{"formula": "Si", "case": "Cd interstitial defect, charge +1, spin 1/2, about Td symmetry, nucleus: Si with 4 Si at 2.34 to 2.35 Å, 4.88 Å from the atom with the most spin, mean of 4 alike", "xc": "DD-PBE0 on HSE06 geometries", "remark": "this charge is never the stable one; probably depends on the cell's size", "net spin on the atom (in its Voronoi cell) [electrons]": 0.040}